When the etch step (*O)2Si(CH3)2 + HF(g) + HF(g) → (*O)2SiF(CH3) + CH4(g) + HF(g) (HF replacing CH3, with a second HF as the proton's relay) on a-SiO2 surface at a coverage of 4.1 Si-CH3 nm⁻² (at the Si atom initially bonded to two O (1.64, 1.65 Å) and two C (1.84, 1.85 Å), 1.85 Å bond cleaved, 1.45 nm² surface cell) is calculated with r2SCAN+rVV10 (remark: one patch of a glass that a learned potential made; one site of one small amorphous model; charges from the smooth valence density), the transition-state Bader charge q of the reacting silicon atom is 3.01 e and the transition-state Bader charge q of the reacting carbon atom is -0.66 e.